With r2SCAN with semicore states, we obtain for an O atom (bonded to 1 In, 1 Ga and 2 Zn at 1.87 to 2.30 Å) in amorphous InGaZnO4 (cooled at 270 K/ps) (defect-free, quenched sample 5) (remark: such values missed their lab check; a learned potential made the glass) a quadrupole coupling C_Q of ¹⁷O of -2.27 MHz. With r2SCAN-D4//ωB97X-D3(BJ), we obtain for dissociative electron attachment to gas-phase CHFCl₂ yielding Cl⁻ and CHFCl (remark: not checked against measurements) a thermochemical threshold energy at 0 K of -0.29 eV. With r2SCAN+rVV10, we obtain for a surface O atom (bonded to 3 Hf, and to Mo of the adsorbate; 1.1 Å below the adsorbate-free surface's top heavy atom) beside the adsorbed product of the step O-H* + MoOCl4 → O-MoOCl3* + HCl on OH-terminated m-HfO₂(-111) (terminal OH: 2.3 nm⁻², bridging OH: 2.3 nm⁻²) (adsorbate coverage of 0.76 per nm²) (remark: the product may have lower forms) a shortest bond length O-Hf of 2.18 Å, a longest bond length O-Hf of 2.34 Å and a bond length O-Mo (to the adsorbate) of 2.25 Å. With PBEsol + Landauer transport, we obtain for the (11-26) twin boundary in WC-type MoP (remark: the same calculation in r2SCAN missed its lab check on pure metals' clean boundaries) a specific resistance of 1.61 fΩ m², a mean electron reflection probability of 54.6 % and a Landauer conductance per area of 0.3384 ×10¹⁵ S/m².